Calculated properties

Crystal, Space group, Case, Functional, Remark, Result
an isolated pair of neutral Kr and W atoms, -, "lowest electronic state found, spin-unrestricted", scalar-relativistic Hartree-Fock, unlike r2SCAN's, 2M_S at R = 1.3 Å 4; 2M_S at R = 2 Å 6
clean Ru(0001), -, "surface Ru atom (bonded to 9 Ru, and to Cl of the adsorbate; level with the adsorbate-free surface's top heavy atom; one of 4 alike) beside reacted SiMe2Cl2 (split into C2H6ClSi (on Ru) and Cl (on Ru)), coverage 0.99 per nm²", r²SCAN+rVV10, other products may be lower, d_min(Ru–Ru) 2.58 Å; max. Ru-Ru bond distance 2.76 Å; Ru–Cl bond length to the adsorbate 2.49 Å
"wurtzite AlN alloyed with B at 8.33% of cation sites, with B filling contiguous (0001) planes in turn", -, "stress-free, Al44B4N48 cell, lowest unconstrained path found for polarization reversal in 48 formula units", HSE06 on r²SCAN+rVV10 geometries, -, calculated energy gap (at the transition state) 4.86 eV
two-atom system of uncharged Mg and Ga in free space, -, "lowest electronic state found, head-on collision, by centre-of-mass energy", scalar-relativistic PBE0, not checked against measurements, minimum internuclear distance at a collision energy of 1 eV 2.097 Å; minimum internuclear distance at a collision energy of 3 eV 1.860 Å; minimum internuclear distance at a collision energy of 10 eV 1.498 Å; minimum internuclear distance at a collision energy of 30 eV 1.174 Å; minimum internuclear distance at a collision energy of 100 eV 0.891 Å; minimum internuclear distance at a collision energy of 300 eV 0.674 Å
amorphous In-Ga-Zn oxide (In:Ga:Zn = 1:1:2), -, "O atom (bonded to 1 In, 1 Ga and 2 Zn; 3.67 Å from the defect) at an O vacancy holding two H (charge 0; as two H on metals; the missing O was bonded to 1 In and 3 Zn; nearest metals Zn at 1.8 Å, In at 2.1 Å, Zn at 2.1 Å, Zn at 2.6 Å and Zn at 3.5 Å)", DFT-r2SCAN, "such values missed their lab check; a learned potential made the glass; the sign means little, as η is near 1", NQCC C_Q for ¹⁷O 1.97 MHz; electric field gradient asymmetry parameter 1
the gas-phase dissociative electron attachment e⁻ + PHMe2 → PMe2⁻ + H, -, -, PBE0-D3(BJ)//ωB97X-D3(BJ), not checked against measurements, thermochemical reaction threshold ΔE(0 K) 2.76 eV
non-crystalline Si3N4, -, "one Ar atom, at one cell's lowest site, centred 2.69 Å from the nearest atom of the undisturbed glass, closest contact Ar to N 2.77 Å", r²SCAN on r²SCAN+rVV10 geometries, not checked against measurements; a learned potential made the glass, "solution energy E_sol (gas-phase reference, negative = bound) 1.26 eV"
amorphous 3:1:2 indium-gallium-zinc oxide, -, "In atom (neighbours O at 2.10, 2.12, 2.17 and 2.33 Å; H at 1.85 Å; nearest metal In at 3.04 Å; 1.85 Å from the defect) at an O vacancy holding one H (charge +1; as H on metal; the missing O was bonded to 1 In and 3 Zn; nearest metals Zn at 2.0 Å, In at 2.1 Å, Zn at 2.4 Å, Zn at 2.5 Å and Zn at 3.4 Å)", LAK on r²SCAN geometries, "such values missed their lab check, which had only other elements; a learned potential made the glass", ¹¹⁵In C_Q 187 MHz; electric field gradient asymmetry parameter 0.46
amorphous InGaZnO4, -, "In atom (with a share of the trapped electrons; neighbours O at 2.06, 2.22, 2.23, 2.29 and 2.53 Å; nearest metal In at 2.82 Å; 2.01 Å from the defect) at an O vacancy (charge 0; the missing O was bonded to 3 In and 1 Ga; nearest metals In at 1.9 Å, In at 2.0 Å, In at 2.5 Å, Ga at 2.5 Å and Ga at 2.9 Å)", DFT-r2SCAN, a learned potential made the glass, Δns in the atomic sphere relative to the same atom without the defect 0.06
SiCH3* → CH3* + Si* step on the Ni-terminated δ-Ni2Si(100) slab (axes b < a < c), -, -, harmonic transition-state theory on optB88-vdW//rev-vdW-DF2, the same calculation in rev-vdW-DF2 missed its lab check on barriers; the surface itself rearranges, "log10(k1/s⁻¹), forward step, T = 200 °C 3.4; log10(k1/s⁻¹), forward step, T = 300 °C 5.1; log10(k1/s⁻¹), forward step, T = 400 °C 6.2; log10 of the reverse rate coefficient in s⁻¹ per surface site at 300 °C, for unit coverages of the reacting species 9.0"
single S adatom on a freestanding 1T-ZrS2 monolayer, -, -, r²SCAN+rVV10, the carrier is lower when delocalised; one charge is never the lowest in HSE06 (negative U); such values missed their lab check, acceptor ionization energy (0/1−) 2.09 eV; (0/1−) CTL below the CBM -0.56 eV; (0/-1) transition level referenced to vacuum -4.71 eV; (1−/2−) CTL above the VBM 1.14 eV; (1−/2−) CTL below the CBM 0.40 eV; (-1/-2) transition level referenced to vacuum -5.66 eV
"lanthanum-doped ZrO2 in the polar Pca2_1 phase, La on 6.25% of cation sites with compensating V_O on 1.56% of O sites", -, "stress-free, one quasi-random Zr30La2O63 cell", DFT-PBEsol, not checked against measurements, direction-averaged optical permittivity 5.46
"HfO2 (amorphous, 6.7 surface OH per nm²)", -, "O atom (bonded to C, and to Hf of the surface; accepting an H bond from O) of intact adsorbed hexafluoroacetylacetone (enol), coverage 0.84 per nm²", HSE06 ΔSCF on r²SCAN+rVV10 geometries, "its lab check passed, but had no case like this; one small patch, and a learned potential made the glass; at best metastable, as a reacted form is lower; a bond of the surface opens", "EB(O 1s) (adsorbate-free surface E_vac = 0, calibrated to one experimental line) 536.60 eV; ΔBE(O 1s) vs. the substrate peak 2.25 eV"
T-phase (P42/nmc) ZrO2 (100) film with 8 layers of metal ions and vacuum on both sides, -, "indexed on a 3.6 × 3.6 × 5.2 Å cell, with 3 HF taken up on each face per 37 Å² cell", one-shot HSE06 on r²SCAN+rVV10 orbitals and geometries, "not checked against measurements; it may have no barrier to the lower form; rough, as the bare film leaves this phase; only metastable", adsorption energy per HF relative to the bare film (negative if favorable) -1.529 eV
the gas-phase dissociation AsMe2(iPr) → AsMe2 + iPr, -, -, CCSD(T)//ωB97X-D3(BJ), not checked against measurements, "bond strength (BDE, 0 K) 2.59 eV"
bare C54 TiSi2(001) surface, -, "reaction BuPO3H2 → O2P(OH)Bu* + H* (by O-H scission; BuPO3H2 = butylphosphonic acid), 1.57 nm² cell", optB88-vdW//r²SCAN+rVV10, not checked against measurements; other bonds change too; the slab has a lower form, ΔE_rxn (separated reactants → adsorbed products) -2.51 eV
"AlN(10-10), with one F on each top Al and one H on each top N, after adsorbing 6.5 HF per nm²", -, "removal of one surface atom as NH3(g), 0.93 nm² cell", HSE06//r²SCAN+rVV10, "not checked against measurements; a rebuilt layer, which a real surface needn't reach; an upper bound", "energy cost of removal at the easiest site found, with any ligands abstracted from the surface 1.22 eV"
α-cristobalite SiO2(101) with 4.9 single silanols per nm², -, "etch step (*O)3SiF + CHF3(g) → (*O)2SiF2 + *OCHF2 (CHF3 breaking the Si-O back bond), 1.63 nm² cell", HSE06-D3(BJ)//r²SCAN+rVV10 with a ωB97M-V cluster correction, not checked against measurements, binding energy of the reactant to the surface (negative if bound) -0.30 eV; relative energy of the product (separated reactants = 0) 0.43 eV
gas-phase ion-pair dissociation e⁻ + FeF2(CO) → FeF(CO)⁺ + F⁻ + e⁻, -, -, B2GP-PLYP-D3(BJ)//ωB97X-D3(BJ), not checked against measurements, thermochemical reaction threshold ΔE(0 K) 9.41 eV
gaseous Si(NCO), -, name: (isocyanato)silicon, binary-encounter-Bethe (BEB) theory on Hartree-Fock orbitals with an ωB97M-V threshold, not checked against measurements, maximum total electron ionization cross section σ_max 7.64 Å²; incident electron energy at maximum ionization cross section 72 eV
ZnO, -, "substitutional Sb on the Zn site, charge +2, spin 1/2, about C3v symmetry, nucleus: Sb with 4 O at 1.99 Å, part of the defect and with the most spin", PBEsol on HSE06 geometries, this charge is never the stable one, ¹²¹Sb nuclear quadrupole coupling constant -26.0 MHz; Voronoi atomic spin population ρ 0.190 electrons
Mo(acac)2* + O* → Mo(CH3C(O)CHC(CH2)O)(acac)* + OH* on Mo(321), -, acac: acetylacetonate, r²SCAN+rVV10//rev-vdW-DF2, this method puts whole depositions too far uphill, energy of reaction with all species adsorbed separately -0.09 eV
ZrN, Fm-3m, "Ag migration by the vacancy mechanism, on Zr's site, paired with a vacancy of Zr", RPBE on r²SCAN geometries, not checked against measurements, "Eb(solute–vacancy), with Eb > 0 for attraction 0.02 eV"
"amorphous WO3 slab with a surface OH density of 4.1 per nm², modeling the native oxide on tungsten", -, "reaction O-H* + HfCp2Me2 → O-Hf(C5H5)Me2* + CpH (HfCp2Me2 = bis(cyclopentadienyl)dimethylhafnium), 1.46 nm² cell, gas at 10 Pa", transition-state theory on HSE06-D3(BJ)//r²SCAN+rVV10, r2SCAN+rVV10 missed its lab check on sticking probabilities; a higher saddle may lie on the way; an unconfirmed saddle; one patch of a glass that a learned potential made; with estimated vibrations, "common logarithm of the forward reaction rate coefficient (per second, from the adsorbed state) at 250 °C 2.7"